* La4Se5S in Pm: AM05 (remark: doubtful: it includes the strain energy of another functional's geometry) ΔHf -2.0 eV atom⁻¹
* PbCu2Te3 in Imm2, no. 44: PET-OMat-S (machine-learned potential) ΔHf -0.1 eV atom⁻¹
* boric oxide-II: DFT-PBEsol ΔHf -2.5 eV atom⁻¹; vs experiment: B2O3 (hexagonal, P3121): formation enthalpy = -1273.5 kJ/mol (298 K)
* InCsBr2 in C2/c, no. 15: PET-OMat-S (machine-learned potential) (remark: doubtful: it relaxed to a cell whose proportions differ from the given one's by over 8%) ΔHf -1.4 eV atom⁻¹
* CoFe2Ir6Zr3 in C2/m, no. 12: DFT-r2SCAN (remark: doubtful: the cell isn't fully relaxed) ΔHf -0.6 eV atom⁻¹
* Al3GaN3As in Cm, no. 8: TM ΔHf -0.6 eV atom⁻¹
* LuFrS2 in P63/mmc, no. 194: DFT-r2SCAN ΔHf -2.1 eV atom⁻¹
* InKSi in P-6m2, no. 187: DFT-r2SCAN ΔHf -0.1 eV atom⁻¹
* MgCsRbBrCl3 in I4mm, no. 107: DFT-PBEsol ΔHf -2.0 eV atom⁻¹
* CuTiZr in P4/mmm, no. 123: DFT-r2SCAN ΔHf -0.1 eV atom⁻¹
* RbGaC2O6 in R-3: optB86b-vdW ΔHf -1.8 eV atom⁻¹
* B19 TiPd in Pmma: MACE-MPA-0 (machine-learned potential) ΔHf -0.5 eV atom⁻¹
* ordered Ta0.5Nb0.5Mn in P4/mmm, no. 123: DFT-r2SCAN ΔHf -0.1 eV atom⁻¹
* TlLiCu2Br4 in I222: PET-OMAD-S (machine-learned potential) ΔHf -0.8 eV atom⁻¹
* WC-type ruthenium monoboride: DFT (LDA) (remark: doubtful: it includes the strain energy of another functional's geometry) ΔHf -0.3 eV atom⁻¹
* Nb4B2SnAs in P-6m2, no. 187: rSCAN (remark: doubtful: it includes the strain energy of another functional's geometry) ΔHf -0.6 eV atom⁻¹
* Ca3PBrI2 in Pm, no. 6: DFT-r2SCAN ΔHf -1.8 eV atom⁻¹
* AlVPd2 in P4/mmm: optB86b-vdW (remark: doubtful: it includes the strain energy of another functional's geometry) ΔHf -0.5 eV atom⁻¹
* PtNiIr10 in I4/mmm, no. 139: DFT-HSE06 ΔHf 0.0 eV atom⁻¹
* PbK2F2Cl2 in I4/mmm, no. 139: DFT-HSE06 ΔHf -2.2 eV atom⁻¹
* GaInSSe2 in Cc, no. 9: DFT-r2SCAN ΔHf -0.7 eV atom⁻¹
* magnesium orthogermanate in P-3m1, no. 164: DFT-PBEsol ΔHf -2.3 eV atom⁻¹
* MoW4Ta2 in R-3m, no. 166: DFT-HSE06 (remark: doubtful: it includes the strain energy of another functional's geometry) ΔHf -0.1 eV atom⁻¹
* Tl3CO3F in P63/m: DFT (LDA) ΔHf -1.5 eV atom⁻¹